amorphous SiO2 with 4.1×10¹⁴ OH/cm², reaction O-H* + Ru(C6H6)(chd) → O-Ru(C6H6)(chd·H)* (Ru(C6H6)(chd) = (benzene)(1,3-cyclohexadiene)ruthenium) at a full inhibitor layer of bis(dimethylamino)dimethylsilane (bound by SiMe2(NMe2)2 + H* → SiC4H12N* + C2H7N; 2.1 per nm²), less one molecule per cell,, supercell area of 1.45 nm²; r2SCAN+rVV10 (remark: not checked against measurements; one patch of a glass that a learned potential made; the reference layer relaxed to a lower form; the slab has a lower form); reaction energy (from the separated reactants to the adsorbed products): -0.33 eV